DFT results

Y2SiMoO8 in C2, No. 5, neutral vacancy on the yttrium sublattice (site 2 of 2), supercell size: 24 atoms by r2SCAN => theoretical max. energy gap near E_F 2.066 eV, theoretical energy of the lowest unoccupied state relative to the highest occupied state 0.674 eV